Calculated properties

| crystal | system | method | remark | on-site force constant of Si (softest direction) [eV/Å²] | on-site force constant of Si (intermediate direction) [eV/Å²] | on-site force constant of Si (stiffest direction) [eV/Å²] |
|---|---|---|---|---|---|---|
| zinc-blende boron nitride | Si_i, defect charge of +2 | DFT-PBEsol | from a small supercell, whose images affect the defect strongly | 39.0 | 44.2 | 47.5 |